Li2CdSiSe4 [I-4] | PET-MAD-S 1.6 (machine-learned potential) | volume: 24.2 Å³/atom
ZnS [P6_3mc], under 10 GPa | sX-LDA | calculated E_g: 3.63 eV [observed: ZnS (β (cubic)) at ambient pressure: band gap = 3.6 eV (direct)]